Computed values

## LaZnGa<sub>2</sub> [Cmcm]
DFT-r2SCAN results
Re ε<sub>r</sub> at 633 nm wavelength: -2.1
imaginary relative permittivity (2nk) at 633 nm: 30

## Sc5Pt2 [Ibam]
DFT-r2SCAN results
Re ε<sub>r</sub> at 633 nm wavelength: 0.07
imaginary relative permittivity (2nk) at 633 nm: 18

## Sr<sub>4</sub>Pt<sub>4</sub>Si [P4<sub>2</sub>/n]
DFT-r2SCAN results
Re ε<sub>r</sub> at 633 nm wavelength: -2.2
imaginary relative permittivity (2nk) at 633 nm: 11

## Zr<sub>8</sub>Rh [I4/mmm]
DFT-r2SCAN results
Re ε<sub>r</sub> at 633 nm wavelength: -8.6
imaginary relative permittivity (2nk) at 633 nm: 16

## Ca<sub>3</sub>RhIn<sub>3</sub>Sn<sub>2</sub> [P-62m]
DFT-r2SCAN results
Re ε<sub>r</sub> at 633 nm wavelength: -0.72
imaginary relative permittivity (2nk) at 633 nm: 21

## Hf2ZnN [R-3m]
DFT-r2SCAN results
Re ε<sub>r</sub> at 633 nm wavelength: 1.7
imaginary relative permittivity (2nk) at 633 nm: 22

## La<sub>2</sub>Pt<sub>3</sub>Ga<sub>2</sub> [Cmcm]
DFT-r2SCAN results
Re ε<sub>r</sub> at 633 nm wavelength: 0.63
imaginary relative permittivity (2nk) at 633 nm: 15

## Ca<sub>2</sub>Au<sub>5</sub>Si<sub>2</sub> [P4/mmm]
DFT-r2SCAN results
Re ε<sub>r</sub> at 633 nm wavelength: -6.4
imaginary relative permittivity (2nk) at 633 nm: 17

## Mg3RhIr2Ga3 [P-62m]
DFT-r2SCAN results
Re ε<sub>r</sub> at 633 nm wavelength: -4.6
imaginary relative permittivity (2nk) at 633 nm: 12

## Ba<sub>2</sub>In<sub>3</sub>GaAl<sub>4</sub> [P-4m2]
DFT-r2SCAN results
Re ε<sub>r</sub> at 633 nm wavelength: 3.1
imaginary relative permittivity (2nk) at 633 nm: 29

## SrNi<sub>3</sub>As<sub>2</sub> [C2/m]
DFT-r2SCAN results
Re ε<sub>r</sub> at 633 nm wavelength: -0.92
imaginary relative permittivity (2nk) at 633 nm: 12

## UPS [P4/nmm]
DFT-r2SCAN results
Re ε<sub>r</sub> at 633 nm wavelength: 0.44
imaginary relative permittivity (2nk) at 633 nm: 7.8